Calculated properties

Compound & Case & Method & Remark & Magnitude of the vacuum-level step across the film [eV] \\
\hline
unsupported 8-cation-layer (110) slab cleaved from ferroelectric o-ZrO2 (Pca21) & P ∥ c, 3 HCl(ads) per face, 37 Å² cell & r2SCAN on r2SCAN+rVV10 geometries & not checked against measurements; sensitive to the arrangement of H & 0.01 \\
vacuum-separated HfO2 (-101) slab containing 8 cation layers and constructed from the monoclinic structure (space group P21/c) & 1 HF adsorbed on each surface per 35 Å² cell & r2SCAN on r2SCAN+rVV10 geometries & not checked against measurements; sensitive to the arrangement of H & 0.01 \\
vacuum-separated Hf0.5Zr0.5O2 (-101) slab containing 8 cation layers and constructed from the monoclinic structure (space group P21/c) & alternating Hf and Zr planes, 4 H2O adsorbed per 35 Å² cell on each surface & PBEsol on r2SCAN+rVV10 geometries & not checked against measurements; some molecules are loosely bound and turn easily; sensitive to the arrangement of H & 0.00 \\